At the TASK on r²SCAN+rVV10 geometries level, a shorted capacitor of polar (Pca21) Hf0.5Zr0.5O2 (001) between W(110) electrodes (8 cation planes thick, ordered alloy, bcc W strained to fit the film, abrupt single-domain model, polarization counted from cubic fluorite, with 1 O removed for each outermost cation at its top interface, polarized toward the top interface) (remark: not checked against measurements) shows an out-of-plane electric field in the film (negative when opposite to the polarization) of -6.1 MV/cm. At the LDA on r²SCAN+rVV10 geometries level, a shorted capacitor of polar (Pca21) Hf0.5Zr0.5O2 (001) between Mo(110) electrodes (8 cation planes thick, ordered alloy, bcc Mo strained to fit the film, abrupt single-domain model, polarization counted from cubic fluorite, with Nb in place of all the outermost cations and 1/2 O added for each outermost cation at its top interface, polarized toward the top interface) (remark: not checked against measurements) shows an out-of-plane electric field in the film (negative when opposite to the polarization) of -0.1 MV/cm.